First-principles data

Calculations on the decomposition of surface-bound CO$_{2}$ to surface-bound CO and oxygen adatom on Rh(111) with harmonic transition-state theory on r2SCAN+rVV10//rev-vdW-DF2 (remark: the same calculation in rev-vdW-DF2 missed its lab check on barriers; the slab's lower magnetic state isn't used) yield a log10 of the forward rate constant in s⁻¹ at 200 °C of 7.0, a log10 of the forward rate constant in s⁻¹ at 300 °C of 7.6, a log10 of the forward rate constant in s⁻¹ at 400 °C of 8.1, a 300 °C reverse rate constant per site at unit coverages, log10(k/s⁻¹) of -0.3 and a log10 of the reactive sticking coefficient at 300 °C of -3.9.

Calculations on the reaction RuCl₂(CO)₃* + AlCl₂* → RuCl(CO)₃* + AlCl₃* on the Al-terminated RuAl(100) surface with harmonic transition-state theory on optB88-vdW//rev-vdW-DF2 (remark: the same calculation in rev-vdW-DF2 missed its lab check on barriers; no saddle, as the path falls straight to the products) yield a log10 of the site-normalized forward rate constant in s⁻¹ at unit coverages, 200 °C of 11.7, a log10 of the site-normalized forward rate constant in s⁻¹ at unit coverages, 300 °C of 11.8, a log10 of the site-normalized forward rate constant in s⁻¹ at unit coverages, 400 °C of 11.9 and a 300 °C reverse rate constant per site at unit coverages, log10(k/s⁻¹) of 3.2.

With harmonic transition-state theory on RPBE//rev-vdW-DF2, we obtain for I loss from TaNI$_{2}$* to give TaNI* and I* on the N-terminated (10$\bar{1}$1) facet of epsilon-TaN (remark: an earlier saddle may be higher) a log10 of the forward rate constant in s⁻¹ at 200 °C of 10.0, a log10 of the forward rate constant in s⁻¹ at 300 °C of 10.4, a log10 of the forward rate constant in s⁻¹ at 400 °C of 10.6 and a 300 °C reverse rate constant per site at unit coverages, log10(k/s⁻¹) of 9.2.

Calculations on dissociation of adsorbed NbF$_{4}$ into NbF$_{3}$* and F* on Si-terminated NbSi$_{2}$(10$\bar{1}$2) with harmonic transition-state theory on r2SCAN+rVV10//rev-vdW-DF2 (remark: the same calculation in rev-vdW-DF2 missed its lab check on barriers; the surface itself rearranges) yield a log10 of the forward rate constant in s⁻¹ at 200 °C of 10.5, a log10 of the forward rate constant in s⁻¹ at 300 °C of 10.8, a log10 of the forward rate constant in s⁻¹ at 400 °C of 11.0 and a 300 °C reverse rate constant per site at unit coverages, log10(k/s⁻¹) of 6.9.

With harmonic transition-state theory on r2SCAN+rVV10//rev-vdW-DF2, we obtain for the decomposition of surface-bound CH$_{2}$CO to surface-bound CH$_{2}$C and oxygen adatom on Ru(0001) (remark: the same calculation in rev-vdW-DF2 missed its lab check on barriers) a log10 of the forward rate constant in s⁻¹ at 200 °C of 1.6, a log10 of the forward rate constant in s⁻¹ at 300 °C of 3.6, a log10 of the forward rate constant in s⁻¹ at 400 °C of 5.0, a 300 °C reverse rate constant per site at unit coverages, log10(k/s⁻¹) of -7.0 and a log10 of the reactive sticking coefficient at 300 °C of 0.0.

Calculations on the dissociation of adsorbed CH$_{3}$C into adsorbed CH$_{2}$C and H on the Co/Si-terminated CoSi(100) surface with harmonic transition-state theory on rev-vdW-DF2 (remark: this method missed its lab check on barriers) yield a log10 of the forward rate constant in s⁻¹ at 200 °C of 6.1, a log10 of the forward rate constant in s⁻¹ at 300 °C of 7.2, a log10 of the forward rate constant in s⁻¹ at 400 °C of 8.0 and a 300 °C reverse rate constant per site at unit coverages, log10(k/s⁻¹) of 9.9.

With harmonic transition-state theory on RPBE//rev-vdW-DF2, we obtain for dissociation of adsorbed MoF$_{3}$ into MoF$_{2}$* and F* on Si-terminated Mo$_{3}$Si(110) (remark: further bonds break past the saddle) a log10 of the forward rate constant in s⁻¹ at 200 °C of 13.0, a log10 of the forward rate constant in s⁻¹ at 300 °C of 13.1, a log10 of the forward rate constant in s⁻¹ at 400 °C of 13.1 and a 300 °C reverse rate constant per site at unit coverages, log10(k/s⁻¹) of 9.6.

Calculations on the reaction AlH3(N(CH3)3)* → AlH3* + N(CH3)3* on Ir(111) precovered with 11.6 Al per nm² (periodic surface cell of 1.03 square nanometres) with harmonic transition-state theory on optB88-vdW//rev-vdW-DF2 (remark: the same calculation in rev-vdW-DF2 missed its lab check on clean surfaces' barriers; the surface itself rearranges; an adsorbed state may be short-lived; the barrier may be too high, as the path starts above the reactants' lowest state; the saddle has no imaginary mode on a rigid slab; the search may have missed a lower arrangement of the layer; may be too fast, as any rise to the separated fragments isn't counted) yield a log10 of the forward rate constant in s⁻¹ at 200 °C of 7.8, a log10 of the forward rate constant in s⁻¹ at 300 °C of 8.6 and a log10 of the forward rate constant in s⁻¹ at 400 °C of 9.2.

With harmonic transition-state theory on RPBE//rev-vdW-DF2, we obtain for the surface reaction TiHCl$_{3}$* → TiCl$_{3}$* + H* on the Al-terminated γ-TiAl(110) surface a log10 of the forward rate constant in s⁻¹ at 200 °C of 7.9, a log10 of the forward rate constant in s⁻¹ at 300 °C of 8.9 and a log10 of the forward rate constant in s⁻¹ at 400 °C of 9.7.

With harmonic transition-state theory on optB88-vdW//rev-vdW-DF2, we obtain for the decomposition of surface-bound SiH$_{2}$F$_{2}$ to surface-bound SiHF$_{2}$ and hydrogen adatom on Mo(111) (remark: the same calculation in rev-vdW-DF2 missed its lab check on barriers; it probably has a faster way to split) a log10 of the forward rate constant in s⁻¹ at 200 °C of 12.6, a log10 of the forward rate constant in s⁻¹ at 300 °C of 12.7, a log10 of the forward rate constant in s⁻¹ at 400 °C of 12.8, a 300 °C reverse rate constant per site at unit coverages, log10(k/s⁻¹) of 3.6 and a log10 of the reactive sticking coefficient at 300 °C of 0.0.

With harmonic transition-state theory on rev-vdW-DF2, we obtain for dissociation of adsorbed Cu(CF$_{3}$C(O)CC(CF$_{3}$)O) into Cu* and CF$_{3}$C(O)CC(CF$_{3}$)O* on Cu(111) (remark: this method missed its lab check on barriers) a log10 of the forward rate constant in s⁻¹ at 200 °C of 10.4, a log10 of the forward rate constant in s⁻¹ at 300 °C of 10.7, a log10 of the forward rate constant in s⁻¹ at 400 °C of 11.0 and a 300 °C reverse rate constant per site at unit coverages, log10(k/s⁻¹) of 12.3.

With harmonic transition-state theory on RPBE//rev-vdW-DF2, we obtain for the reaction Al(N(CH3)2)(C2H5)2* → Al(C2H5)2* + N(CH3)2* on Al/Sc-terminated Al3Sc(111) a log10 of the forward rate constant in s⁻¹ at 200 °C of 7.0, a log10 of the forward rate constant in s⁻¹ at 300 °C of 8.2, a log10 of the forward rate constant in s⁻¹ at 400 °C of 8.9, a 300 °C reverse rate constant per site at unit coverages, log10(k/s⁻¹) of 6.7 and a log10 of the reactive sticking coefficient at 300 °C of -9.4.